{"compound": "C4P2F12", "space_group": "P-1", "method": "r2SCAN+rVV10", "incompressibility [GPa]": 12}
{"compound": "ScNi2BiO6", "space_group": "Pmc21", "method": "r2SCAN+U", "incompressibility [GPa]": 170}
{"compound": "ScY3O6", "space_group": "Ia-3", "method": "DFT-r2SCAN", "incompressibility [GPa]": 153}
{"compound": "Sc8Ti10N21", "space_group": "C2/m", "method": "DFT-r2SCAN", "incompressibility [GPa]": 205}
{"compound": "spessartine garnet Al2Mn3Si3O12", "method": "r2SCAN+U", "incompressibility [GPa]": 179, "experimental value": "bulk modulus 171.8 GPa (garnet, 298 K, adiabatic, Hill average from single-crystal constants, resonance)"}
{"compound": "SnZnK2", "space_group": "P63/mmc", "method": "r2SCAN+rVV10", "incompressibility [GPa]": 15}
{"compound": "GaFeCa2O5", "space_group": "Ima2", "method": "DFT-r2SCAN", "incompressibility [GPa]": 139}
{"compound": "NdFeO3", "space_group": "Pnma", "method": "DFT-r2SCAN", "incompressibility [GPa]": 184}